{"formula": "Ni2GeSi3", "sg": "P4/nmm", "case": "dilute P solute", "xc": "r2SCAN", "solution enthalpy ΔH_sol of phosphorus [eV]": 0.16, "enthalpy of dissolution per P atom at saturation [eV]": 0.47, "volume change per P solute atom [Å3]": -1.2, "enthalpy of solution at saturation relative to that from the pure element [eV]": 0.31}